Q: What does PBEsol give for Li4CuAsF3 (P6/mmm) (P = 4.5 GPa)?
A: The volumetric strain is -8.980 %.